Simulation summary

When the ligand transfer F* + AlCl(CH3)2 → Cl* + AlF(CH3)2, which hands Cl to a top Pb atom (originally bonded to 7 F) on β-PbF2(111) (1.35 nm² cell) is calculated with r²SCAN+rVV10 (remark: not checked against measurements), the energy of the lowest-energy bound state located relative to the separated reactants is -2.52 eV.
We ran ωB97M-V//r²SCAN+rVV10 on the ligand transfer F* + SiCl2(CH3)2 → Cl* + SiFCl(CH3)2, which hands Cl to a top Ga atom (originally bonded to 3 F and 2 O) on fluorinated β-Ga2O3(010), with 11.6 F per nm² (1.37 nm² cell) (remark: not checked against measurements; the surface is metastable, as it has a lower form) and found that its energy of the lowest-energy bound state located relative to the separated reactants is -1.93 eV.
When the ligand transfer F* + AlCl3 → Cl* + AlFCl2, which hands Cl to a top In atom (originally bonded to 6 F) on (01-12) facet of InF3 (A = 1.17 nm² per surface cell) is calculated with rev-vdW-DF2//r²SCAN+rVV10 (remark: not checked against measurements), the energy of the lowest-energy bound state located relative to the separated reactants is -2.87 eV and the ΔE_reaction, most strongly bound state found to noninteracting products is 2.28 eV.
When the ligand transfer F* + HCl → Cl* + HF, which hands Cl to a top La atom (originally bonded to 9 F) on (0001) facet of LaF3 (A = 1.33 nm² per surface cell) is calculated with rev-vdW-DF2//r²SCAN+rVV10 (remark: not checked against measurements), the energy of the lowest-energy bound state located relative to the separated reactants is -0.83 eV and the ΔE_reaction, most strongly bound state found to noninteracting products is 0.72 eV.